Calculated properties

formula  symmetry  system  theory  result
tetragonal SmRu2Al2B  P4/mmm  -  r²SCAN  density 7.16 g/cm^3; formation energy ΔEcp relative to the most competing phases -28 meV atom⁻¹; density of states at the Fermi level 0.41 per eV per atom
Ca3RuInP4  P21/m  -  r²SCAN  density 3.88 g/cm^3; formation energy ΔEcp relative to the most competing phases 167 meV atom⁻¹; E_coh 4.08 eV per atom; density of states at the Fermi level 0.26 per eV per atom
monoclinic TiGeO2  P2/m  -  r²SCAN+U  density 4.47 g/cm^3; formation energy ΔEcp relative to the most competing phases 52 meV atom⁻¹; density of states at the Fermi level 0.03 per eV per atom
Gd4O5  P42mc  -  r²SCAN  density 7.40 g/cm^3; formation energy ΔEcp relative to the most competing phases 72 meV atom⁻¹; E_coh 6.74 eV per atom
cubic Cu3Ge2Sb5  I-43m  -  r²SCAN+rVV10  density 7.52 g/cm^3; formation energy ΔEcp relative to the most competing phases 300 meV atom⁻¹; E_coh 3.15 eV per atom; density of states at the Fermi level 0.39 per eV per atom
hexagonal NdPd2Sn  P6_3/mcm  nonmagnetic calculation  r²SCAN+rVV10  density 9.55 g/cm^3; density of states at the Fermi level 0.599 per eV per atom
LaTaCuSi  P4/nmm  -  r²SCAN  density 8.43 g/cm^3; formation energy ΔEcp relative to the most competing phases 79 meV atom⁻¹; E_coh 5.56 eV per atom; density of states at the Fermi level 0.52 per eV per atom
MnSb2Se5  R-3m  -  r²SCAN+rVV10  density 5.83 g/cm^3; formation energy ΔEcp relative to the most competing phases 65 meV atom⁻¹; E_coh 3.19 eV per atom; density of states at the Fermi level 0.24 per eV per atom
Zn3HfS5  Pmn21  -  r²SCAN+rVV10  density 4.91 g/cm^3; formation energy ΔEcp relative to the most competing phases 19 meV atom⁻¹; E_coh 4.24 eV per atom
orthorhombic CaFe2TeO6  Cmc2_1  -  r²SCAN+U  density 4.87 g/cm^3
HfBe2B10  Cmce  -  r²SCAN  density 4.69 g/cm^3; formation energy ΔEcp relative to the most competing phases 339 meV atom⁻¹; E_coh 5.82 eV per atom; density of states at the Fermi level 0.19 per eV per atom
monoclinic Ti3Te7  C2/m  -  r²SCAN+rVV10  density 6.03 g/cm^3; formation energy ΔEcp relative to the most competing phases 11 meV atom⁻¹; E_coh 3.96 eV per atom; density of states at the Fermi level 0.35 per eV per atom